Computed values

compound; symmetry; case; method; result
ZnBeGe₂As₄ (101) surface; #121; terminated by half a plane of As over Ge and, on the other side, terminated by half a plane of As over Zn; DFT (r2SCAN); "γ_avg 1.02 J m-2; directionally averaged mean tensile surface stress f 1.8 N/m"
Al₄GaAu₃Ca₂ (001) surface; #115; terminated by Au over 2 Al and, on the other side, terminated by Ca over Al; DFT (r2SCAN); "γ_avg 1.26 J m-2; directionally averaged mean tensile surface stress f 0.6 N/m"
NpB₄ (neptunium tetraboride); #127; (110)-oriented surface, terminated by B over 2 B and, on the other side, terminated by Np₂B₂ over B; DFT (r2SCAN); "γ_avg 2.60 J m-2; directionally averaged mean tensile surface stress f 0.6 N/m"
Ca2MnPt3; R-3m; (01-12) surface, ending in MnPt over Ca and, on the other side, ending in Ca over 2 Pt; DFT (r2SCAN); "γ_avg 1.26 J m-2; directionally averaged mean tensile surface stress f 1.6 N/m"
Zn₃Pt₂MgLa₂ (100) surface; #8; terminated by La over MgZn and, on the other side, terminated by La over 2 Zn; DFT (r2SCAN); "γ_avg 1.01 J m-2; directionally averaged mean tensile surface stress f 0.8 N/m"
SrMoF6; R-3; (0001) surface, ending in 3 F over Mo and, on the other side, ending in Sr over 3 F; r2SCAN+U; "γ_avg 0.56 J m-2; height of occupied surface states above the valence-band maximum (VBM) 0.24 eV; directionally averaged mean tensile surface stress f -0.9 N/m"
Mn₂Ge (101̄0) surface; #194; terminated by half a plane of MnGe over MnGe and 2 Mn and, on the other side, terminated by half a plane of MnGe over 2 Mn; DFT (r2SCAN); "γ_avg 1.32 J m-2; directionally averaged mean tensile surface stress f 1.6 N/m"
Ag₂CaSr₂ (100) surface; #127; terminated by Ca over Ag and, on the other side, terminated by Ag over Sr; DFT (r2SCAN); "γ_avg 0.57 J m-2; directionally averaged mean tensile surface stress f 0.4 N/m"